Computed values

Formula	Symmetry	Method	Result
Ti3As4	C2/m	r2SCAN+rVV10	density 6.04 g/cm³; cohesive energy 4.67 eV/atom; states at Fermi level 0.475 per eV per atom
TiSi<sub>2</sub>N<sub>4</sub>	No. 164	DFT (r2SCAN)	density 3.64 g/cm³; cohesive energy 6.06 eV/atom
YScO<sub>2</sub>(O<sub>2</sub>)	No. 13	DFT (r2SCAN)	density 4.69 g/cm³; energy above competing phases 52 meV/atom; cohesive energy 6.43 eV/atom
Cu2SiO3(O2)	P2/c	DFT (r2SCAN)	density 4.58 g/cm³; energy above competing phases 178 meV/atom; cohesive energy 4.68 eV/atom
LiCa<sub>2</sub>BiO	No. 123	r2SCAN+rVV10	density 5.14 g/cm³; energy above competing phases 63 meV/atom; cohesive energy 4.12 eV/atom
HfMn<sub>2</sub>B<sub>4</sub>	No. 71	DFT (r2SCAN)	density 8.53 g/cm³; energy above competing phases 97 meV/atom; cohesive energy 6.00 eV/atom; states at Fermi level 0.27 per eV per atom
HoMnPS	P3m1	r2SCAN+rVV10	density 5.45 g/cm³; energy above competing phases 67 meV/atom
WSb<sub>2</sub>F	No. 143	r2SCAN+rVV10	density 8.25 g/cm³; energy above competing phases 70 meV/atom; cohesive energy 4.50 eV/atom; states at Fermi level 0.30 per eV per atom